Computed values

HSE06 predicts that CsRbThGeS4 (space group P2/m) (remark: without LO-TO splitting) has a highest phonon wavenumber at q = 0 (without LO–TO splitting) of 303 cm^-1.
PET-OMAD-S (machine-learned potential) predicts that LaCu2SiAs (space group I4mm, tetragonal) has an atomic volume of 17.2 Å³/atom.
HSE06 gives Tl2HSeBr (space group P21/m) a computed energy gap of 2.25 eV.
PET-OMat-S (machine-learned potential) gives CsLiCdSe2 (space group I-4m2, tetragonal) an enthalpy of formation of -1.07 eV per atom.
r²SCAN+rVV10 predicts that SrRhGe3 (space group I4mm, tetragonal) has a computed energy gap of 0.00 eV.
r2SCAN gives MgCdZn2S4 (space group P3m1) an atomic volume of 21.8 Å³/atom.
PBEsol predicts that Sn5Pb2Si3 (space group R3m) has a volumetric mass density of 6.002 g cm⁻³, an average nearest-neighbor distance of 2.667 Å, an a of 4.085 Å, a cell length c of 62.72 Å and a mean Pb-site bond distance (CN = 4) of 3.311 Å.
PBEsol gives LaAg2Al2 (space group I4/mmm, tetragonal) (remark: without LO-TO splitting) a highest phonon wavenumber at q = 0 (without LO–TO splitting) of 345 cm^-1.
MACE-MPA-0 (machine-learned potential) predicts that NaLiTeO4 (space group I-4) (remark: doubtful: it relaxed to a cell whose proportions differ from the given one's by over 8%) has a c44 of 14.07 GPa, an isotropic Poisson ratio (VRH) of 0.324, a polycrystalline longitudinal sound velocity of 3.915 km s⁻¹, a polycrystalline transverse sound velocity of 1.996 km s⁻¹ and an elastic Debye temperature θ_D of 258.3 K.
r2SCAN gives Li4Cu (space group I4/mmm) an atomic volume of 16.9 Å³/atom.
PBEsol predicts that Li2ClI (space group I-42d) (+3% biaxial strain in the (001) plane) (remark: without LO-TO splitting) has a highest phonon wavenumber at q = 0 (without LO–TO splitting) of 375 cm^-1.
r2SCAN predicts that V4FeNi (space group P4/mmm, tetragonal) (remark: doubtful) has a lowest zone-centre optic mode frequency (negative when imaginary) of 137.1 cm^-1.
PBEsol gives AuPbBi (space group P3m1, trigonal) (on the lattice of AuSnBi) (remark: without LO-TO splitting) a highest phonon wavenumber at q = 0 (without LO–TO splitting) of 125 cm^-1.
r2SCAN predicts that InGa3Al4P8 (space group R3m, rhombohedral) has a lowest zone-centre optic mode frequency (negative when imaginary) of 39.86 cm^-1, a one-third of the trace of the high-frequency dielectric tensor of 8.336 and an orientationally averaged refractive index in the long-wavelength limit of 2.887.
r2SCAN predicts that Mg2Pt3As (space group R-3m, rhombohedral) (on the lattice of Mg2Ni3As) has an average nearest-neighbor distance of 2.490 Å and a mean Pt-site bond distance (CN = 12) of 2.636 Å.
HSE06 predicts that PbF3 (space group Fm-3m, cubic) has a computed energy gap of 3.49 eV.
DD-r²SCANH gives BaPbF4 (space group P4/mmm) a computed lowest direct band-gap energy E_dir of 8.425 eV.
r2SCAN predicts that HfSH2 (space group R3m) has an enthalpy of formation of -1.01 eV per atom.
MACE-MPA-0+D3(BJ) (machine-learned potential) predicts that Sr2GaNbO6 (space group Fm-3m) has an enthalpy of formation of -2.89 eV per atom.
HSE06 predicts that Rb2KNbO4 (space group I-42m, tetragonal) has a computed lowest direct band-gap energy E_dir of 4.812 eV, a hole eff. mass (directional harmonic avg.) of 3.119 m_0, a Voigt–Reuss–Hill shear modulus of 9.68 GPa, a modulus of elasticity (Hill average) of 26.27 GPa, a c11 of 38.99 GPa and a c12 of 22.76 GPa.
PET-OMAD-S (machine-learned potential) predicts that V2Al3 (space group C2/m, monoclinic) has a lowest zone-centre optic mode frequency (negative when imaginary) of 204.9 cm^-1.
r2SCAN gives Ba2InBiO6 (space group R-3, rhombohedral) a hole eff. mass (directional harmonic avg.) of 1.808 m_0.
SG4 predicts that Sr2CaMgO4 (space group I-4m2, tetragonal) has an atomic volume of 14.4 Å³/atom.
r²SCAN+rVV10 gives ScMoN3 (space group Ama2, orthorhombic) a computed lowest direct band-gap energy E_dir of 1.578 eV.
PBEsol predicts that Fr2AgAu5S4 (space group P-1, triclinic) (remark: doubtful: the cell and its end members may not have kept one structure) has a mixing enthalpy with respect to P-3m1 FrAg3S2 and P-3m1 FrAu3S2 of -4.857 meV per atom.
PBEsol predicts that TiLi (space group P4/nmm, tetragonal) (remark: doubtful) has a DOS within ~0.2 eV of E_F of 0.894 states/eV per atom and an average electron speed at the Fermi level of 2.554 10⁵ m/s.
AM05 predicts that Ti2IrNi3 (space group R-3m, rhombohedral) has an atomic volume of 12.9 Å³/atom.
LDA predicts that Zr2N2O (space group C2/m, monoclinic) (remark: doubtful: it includes the strain energy of another functional's geometry) has an enthalpy of formation of -2.42 eV per atom.
HSE06 gives CsRbNa2BrCl3 (space group Cm, monoclinic) an enthalpy of formation of -1.94 eV per atom.
r2SCAN gives CdZnTe2 (space group Cm, monoclinic) an atomic volume of 31.7 Å³/atom.
PBEsol gives Na3AgI3Br (space group Pm-3m, cubic) a Voigt–Reuss–Hill shear modulus of 10.70 GPa, a modulus of elasticity (Hill average) of 28.00 GPa, a c11 of 46.05 GPa, a c12 of 13.49 GPa and a c44 of 8.03 GPa.
r2SCAN gives BaSeI (space group Immm, orthorhombic) (on the lattice of BaTeI) (remark: without LO-TO splitting) a highest phonon wavenumber at q = 0 (without LO–TO splitting) of 279 cm^-1.